Calculations on Zn₂Ni₃V in P4/mmm with r2SCAN yield a mean Bader basin volume V_Bader of V of 10.1 Å³, a mean Bader basin volume V_Bader of Ni of 12.4 Å³ and a mean Bader basin volume V_Bader of Zn of 11.2 Å³.